Simulation summary

Compound & Case & Method & Remark & Shortest bond from adsorbate Cl to surface Ga [Å] & Shortest bond from adsorbate Zr to surface H [Å] & Largest change in Zr-Cl bond length on adsorption [Å] \\
\hline
ZrCl4 on H-terminated GaN(0001) with 0.75 ML H relative to the top-layer Ga atoms & coverage 0.95 per nm², intact & r2SCAN+rVV10 & the slab has an unscreened polarization field; a bond of the surface opens & 2.42 & 2.06 & 0.212 \\